DFT results

HSE06+D3 run on triclinic S4VY in #2, pressurized to 1 GPa finished: longest V bond length in the first coordination shell = 2.152 angstrom, (V − V_0)/V_0 = -5.436 %
r²SCAN run on monoclinic Au5V in #10, (001) biaxial strain, ε = -0.75% finished: longest V bond length in the first coordination shell = 2.896 angstrom, strain component in the direction normal to (001) = 1.122 %
HSE06 run on monoclinic magnesium metavanadate in #12, (010) biaxial strain, ε = -2.4% finished: longest V bond length in the first coordination shell = 1.990 angstrom
r²SCAN run on MoPt2-type Pt2V, (010) biaxial strain, ε = -0.75% finished: longest V bond length in the first coordination shell = 2.815 angstrom, strain component in the direction normal to (010) = 0.874 %
r²SCAN run on orthorhombic PdV5 in #65, [001] axis strained uniaxially by -0.75% finished: longest V bond length in the first coordination shell = 3.090 angstrom, average transverse strain = 0.243 %
HSE06 run on orthorhombic MgO3V in #63, (100) biaxial strain, ε = -0.8% finished: longest V bond length in the first coordination shell = 1.630 angstrom, strain component in the direction normal to (100) = 0.396 %
r²SCAN run on orthorhombic RuV5 in #65, (100) biaxial strain, ε = -1.5% finished: longest V bond length in the first coordination shell = 2.975 angstrom, strain component in the direction normal to (100) = 1.784 %